Computed values

ordered AlP0.5As0.5 in #160, (0001) biaxial strain, ε = +4.5%
functional: GW (G₀W₀@PBE)
calculated direct band gap: 2.102 eV